[DFT-PBEsol] Ti4CuAl [P4/mmm], neutral Ti-on-Cu antisite, 24-atom cell, from the pure elements: formation energy = 1.0 eV
[DFT-PBEsol] In2Ga2AsSb3 [Pm], neutral As interstitial, 32-atom cell, from the pure elements (remark: doubtful): formation energy = 1.3 eV
[r²SCAN+D3(BJ)] Sn₃TaS₈ [P2/m], neutral vacancy on the S sublattice (site 2 of 4), 24-atom simulation cell, with respect to the elemental phases: formation energy = 2.0 eV
[SevenNet-0 (machine-learned potential)] Nb15In [Pm-3m], neutral N interstitial, 32-atom cell, Nb-rich: formation energy = -2.0 eV
[DFT-PBEsol] Ge7S2Se3Te2 [Cm], neutral F interstitial, 42-atom cell, from the pure elements: formation energy = -1.3 eV
[BEEF-vdW] SnIrCa [P31m], neutral vacancy on the Ir sublattice (next to 6 Ca and 3 Sn), 27-atom simulation cell, with respect to the elemental phases (remark: doubtful: it includes the strain energy of another functional's geometry): formation energy = 0.6 eV
[r²SCAN+rVV10] Al₅Cu₄Ru [Cm], neutral H interstitial defect, 30-atom simulation cell, with respect to the elemental phases: formation energy = 0.1 eV
[PET-OMat-S (machine-learned potential)] HfGaCr₃Se₈ [R3m], neutral vacancy on the Cr sublattice, 26-atom simulation cell, with respect to the elemental phases: formation energy = 2.7 eV
[DFT (LDA)] Sc₂S₂BrI, neutral vacancy on the I sublattice in a sheet, 36-atom simulation cell, with respect to the elemental phases (remark: doubtful: it includes the strain energy of another functional's geometry): formation energy = 2.8 eV
[r²SCAN+SOC] CuIrMo₆ [Pm3̄], neutral Mo-on-Ir antisite defect, 32-atom simulation cell, with respect to the elemental phases (remark: doubtful: it includes the strain energy of another functional's geometry): formation energy = 1.0 eV
[PET-MAD-S 1.6 (machine-learned potential)] Sn₂Pb₂SeTe₃ [R3̄m], neutral vacancy on the Se sublattice, 32-atom simulation cell, with respect to the elemental phases: formation energy = 2.2 eV
[hybrid DFT (HSE06)] Mg₂GeSi₂O₈ [C2/m], neutral Ge-on-Si antisite defect, 26-atom simulation cell, with respect to the elemental phases: formation energy = 3.3 eV
[rVV10] Pt₄SSe₄Te₃ [Pm], neutral vacancy on the Pt sublattice (site 4 of 4), 24-atom simulation cell, with respect to the elemental phases: formation energy = 2.3 eV
[DFT-PBEsol] Hf₅Sb₃ [Fmmm], neutral Hf interstitial, Hf-rich environment, 32 atoms per supercell: formation energy = 4.8 eV
[SevenNet-l3i5 (machine-learned potential)] GaTl₂YI₆ [R3], neutral Ga-on-Tl antisite defect (site 1 of 2), 30-atom simulation cell, with respect to the elemental phases: formation energy = 0.8 eV
[vdW-DF-C09] WMo2Se3Te3, neutral Te-on-Se antisite (next to 3 Mo) in a sheet, 27-atom cell, from the pure elements: formation energy = 0.7 eV
[PET-OMat-S (machine-learned potential)] NbHfAlO₆ [P4₂nm], neutral Nb-on-Hf antisite defect, 36-atom simulation cell, with respect to the elemental phases: formation energy = 2.9 eV
[DFT (LDA)] Al₈NiY₂ [P4/mmm], neutral Al-on-Y antisite defect, 33-atom simulation cell, with respect to the elemental phases (remark: doubtful: it includes the strain energy of another functional's geometry): formation energy = 2.8 eV
[N12] WVNb₂C₃ [R3m], neutral vacancy on the C sublattice (site 3 of 3), 28-atom simulation cell, with respect to the elemental phases (remark: doubtful: it includes the strain energy of another functional's geometry): formation energy = 2.7 eV
[SOGGA] In₄CdMgO₈ [R3m], neutral In interstitial, 28-atom simulation cell, with respect to the elemental phases (remark: doubtful: it includes the strain energy of another functional's geometry): formation energy = 3.6 eV
[DFT-PBEsol] Sn₂BaO₃ [Pnna], neutral Sn interstitial, 24-atom simulation cell, with respect to the elemental phases: formation energy = 2.7 eV
[DFT (r2SCAN)] Cs2SnHgBr6 [R-3], neutral Br interstitial, 30-atom cell, from the pure elements (remark: doubtful: it includes the strain energy of another functional's geometry): formation energy = 0.2 eV
[vdW-DF-C09] Al₆Y [P4/nbm], neutral O interstitial defect, Al-rich environment, 28 atoms per supercell (remark: doubtful: it includes the strain energy of another functional's geometry): formation energy = -3.8 eV
[DFT (LDA)] Mg6NiO8 [Fm-3m], neutral Mg interstitial, 30-atom cell, from the pure elements (remark: doubtful: it includes the strain energy of another functional's geometry): formation energy = -3.5 eV